{"formula": "SiH4 on an otherwise clean Ru(0001) surface", "case": "coverage 0.99 per nm², reacted: split into SiH (on Ru) and 3 × H (on Ru), 3 Si-H bonds opened", "xc": "rev-vdW-DF2", "shortest bond from adsorbate Si to surface Ru [Å]": 2.36}